DFT results

Formula  System  Functional  Distance between the closest pair of niobium and chlorine atoms [Å]  r(Nb-N) [Å]
gaseous NbCl5(NMe3)⁺  doublet, in loosely held pieces, cation of: pentachloro(trimethylamine)niobium  ωB97X-D3(BJ)  2.228  4.998